Simulation summary

formula, system, functional, remark, result
the gas-phase reaction SnH3(OH) → SnH3 + OH, -, r2SCAN-D4//PBE0-D3(BJ), not checked against measurements, bond dissociation energy at 298 K (as an enthalpy) 364.1 kJ mol⁻¹
gas-phase reaction ZnEt2(OMe2) → ZnEt2 + Me2O, -, r2SCAN-D4//PBE0-D3(BJ), not checked against measurements; a ligand is only loosely held, bond dissociation energy at 298 K (as an enthalpy) 26.8 kJ mol⁻¹
gas-phase reaction SiH3(NEt2) → SiH2(NEt2) + H, -, PBE0-D3(BJ), -, bond dissociation energy at 298 K (as an enthalpy) 350.2 kJ mol⁻¹; reaction entropy at 298 K and 1 bar 116 J/(mol K)
gas-phase reaction HfFCl3 → HfCl3 + F, -, ωB97M(2)//PBE0-D3(BJ), not checked against measurements, bond dissociation energy at 298 K (as an enthalpy) 655.5 kJ mol⁻¹
gas-phase reaction Sb(NHtBu)3 → Sb(NHtBu)2 + NHtBu, -, CCSD(T)//PBE0-D3(BJ), not checked against measurements, bond dissociation energy at 298 K (as an enthalpy) 261.2 kJ mol⁻¹
gas-phase reaction AlCl3(NCMe) → AlCl3 + MeCN, NCMe: acetonitrile, ωB97M-V//PBE0-D3(BJ), this method missed its lab check, bond dissociation energy at 298 K (as an enthalpy) 116.8 kJ mol⁻¹; Gibbs energy change on reaction at 298 K and 1 bar 75 kJ mol⁻¹; Gibbs energy change on reaction at 500 K and 1 bar 44 kJ mol⁻¹; Gibbs energy change on reaction at 700 K and 1 bar 13 kJ mol⁻¹
the gas-phase reaction W(iPr)Cl5 → WCl5 + iPr, -, r2SCAN-D4//PBE0-D3(BJ), spin-orbit coupling is treated only roughly, bond dissociation energy at 298 K (as an enthalpy) 74.5 kJ mol⁻¹
gas-phase reaction GeF4(NCMe) → GeF4 + MeCN, NCMe: acetonitrile, PBE0-D3(BJ), not checked against measurements, bond dissociation energy at 298 K (as an enthalpy) 27.2 kJ mol⁻¹; reaction entropy at 298 K and 1 bar 126 J/(mol K)
gas-phase reaction FeCpI(CO)2 → FeCp(CO)2 + I, -, CCSD(T)//PBE0-D3(BJ), a large T1 diagnostic, bond dissociation energy at 298 K (as an enthalpy) 217.7 kJ mol⁻¹
the gas-phase reaction AlF3(OH2) → AlF3 + H2O, -, CCSD(T)//PBE0-D3(BJ), -, bond dissociation energy at 298 K (as an enthalpy) 121.7 kJ mol⁻¹
gas-phase reaction ZrCl3(OEt) → ZrCl3 + OEt, -, CCSD(T)//PBE0-D3(BJ), not checked against measurements, bond dissociation energy at 298 K (as an enthalpy) 495.2 kJ mol⁻¹
gas-phase reaction SeEt2 → SeEt + Et, -, PBE0-D3(BJ), -, bond dissociation energy at 298 K (as an enthalpy) 260.1 kJ mol⁻¹; reaction entropy at 298 K and 1 bar 193 J/(mol K)
gas-phase reaction Zr(SiH3)(NMe2)3 → Zr(SiH3)(NMe2)2 + NMe2, -, r2SCAN-D4//PBE0-D3(BJ), not checked against measurements, bond dissociation energy at 298 K (as an enthalpy) 369.0 kJ mol⁻¹
the gas-phase reaction SiCl4(SMe2) → SiCl4 + Me2S, -, r2SCAN-D4//PBE0-D3(BJ), not checked against measurements; a ligand is only loosely held, bond dissociation energy at 298 K (as an enthalpy) 9.2 kJ mol⁻¹
gas-phase reaction TiF4(NHMe2) → TiF4 + HNMe2, -, ωB97M-V//PBE0-D3(BJ), not checked against measurements, bond dissociation energy at 298 K (as an enthalpy) 91.6 kJ mol⁻¹; Gibbs energy change on reaction at 298 K and 1 bar 45 kJ mol⁻¹; Gibbs energy change on reaction at 500 K and 1 bar 12 kJ mol⁻¹; Gibbs energy change on reaction at 700 K and 1 bar -20 kJ mol⁻¹
gas-phase reaction SbHCl2 → SbCl2 + H, -, r2SCAN-D4//PBE0-D3(BJ), -, bond dissociation energy at 298 K (as an enthalpy) 249.9 kJ mol⁻¹
the gas-phase reaction InHCl2 → InCl2 + H, -, ωB97M-V//PBE0-D3(BJ), not checked against measurements, bond dissociation energy at 298 K (as an enthalpy) 287.1 kJ mol⁻¹; Gibbs energy change on reaction at 298 K and 1 bar 253 kJ mol⁻¹; Gibbs energy change on reaction at 500 K and 1 bar 230 kJ mol⁻¹; Gibbs energy change on reaction at 700 K and 1 bar 206 kJ mol⁻¹
the gas-phase reaction Fe(acnac)3 → Fe(acnac)2 + acnac, acnac: 4-methylamino-3-penten-2-onato, ωB97M(2)//PBE0-D3(BJ), not checked against measurements; the functionals disagree widely; far from the other functionals; a ground state's spin is unsure, bond dissociation energy at 298 K (as an enthalpy) 262.0 kJ mol⁻¹
gas-phase reaction BH2I → BHI + H, -, r2SCAN-D4//PBE0-D3(BJ), not checked against measurements, bond dissociation energy at 298 K (as an enthalpy) 411.6 kJ mol⁻¹
gas-phase reaction BF3(py) → BF3 + pyridine, py: pyridine, r2SCAN-D4//PBE0-D3(BJ), this method missed its lab check, bond dissociation energy at 298 K (as an enthalpy) 103.8 kJ mol⁻¹
the gas-phase reaction TaCl4(OAc) → TaCl4 + OAc, -, r2SCAN-D4//PBE0-D3(BJ), not checked against measurements, bond dissociation energy at 298 K (as an enthalpy) 392.3 kJ mol⁻¹
the gas-phase reaction AlCpMe2 → AlCpMe + Me, -, r2SCAN-D4//PBE0-D3(BJ), not checked against measurements, bond dissociation energy at 298 K (as an enthalpy) 296.7 kJ mol⁻¹
gas-phase reaction Nb(vinyl)Cl4 → NbCl4 + vinyl, -, r2SCAN-D4//PBE0-D3(BJ), not checked against measurements, bond dissociation energy at 298 K (as an enthalpy) 195.0 kJ mol⁻¹
gas-phase reaction TaCl4(SMe) → TaCl4 + SMe, -, ωB97M-V//PBE0-D3(BJ), not checked against measurements, bond dissociation energy at 298 K (as an enthalpy) 249.9 kJ mol⁻¹; Gibbs energy change on reaction at 298 K and 1 bar 198 kJ mol⁻¹; Gibbs energy change on reaction at 500 K and 1 bar 163 kJ mol⁻¹; Gibbs energy change on reaction at 700 K and 1 bar 128 kJ mol⁻¹